Formula  Case  Theory  Remark  Back-bond strength as mean ICOHP before modification, Si–Si bonds that stay intact at surface Si bonding to 1 added Cl [eV]  ICOHP_avg,after of retained Si–Si back bonds for surface Si coordinated by 1 added Cl [eV]
initially bare Si(100), with buckled dimers (p(2×2)), after adsorbing 1.7 Cl per nm²  1.18 nm² cell  r²SCAN+rVV10  from a provisional projection  -5.59  -5.28